the gas-phase dissociation NiF(dmap) → NiF + dmap (dmap: 1-dimethylamino-2-propoxo) was studied in PBE0-D3(BJ)//ωB97X-D3(BJ) (remark: not checked against measurements), where its BDE(0 K) equals 4.54 eV.

Within HSE06 on r2SCAN+rVV10 geometries, Pb-doped orthorhombic Pbcn HfO2 with 9.38% of cation sites doped and charge-compensating O vacancies on 4.69% of O sites (fully relaxed, single Hf29Pb3O61 SQS) (remark: not checked against measurements) is found to have a theoretical electronic band gap (counting any defect levels) of 4.40 eV.

the NF3 adsorption complex on OH-covered amorphous InGaZnO4, with 6.9 OH groups/nm² (0.86 intact molecules per nm²) was studied in RPBE-D3//r2SCAN+rVV10 (remark: not checked against measurements; one small patch, and a learned potential made the glass; the surface is metastable, as it has a lower form; at best metastable, as a reacted form is lower in r2SCAN+rVV10), where its adsorption energy E_ads (negative = exothermic) equals -0.15 eV.

Within RPBE//rev-vdW-DF2, the reaction MoO(PhEt)* → MoO* + PhEt* on Mo(111) (PhEt: ethylbenzene) (remark: this method puts whole depositions too far uphill) is found to have a ΔE of reaction with adsorbates at infinite separation of 0.34 eV.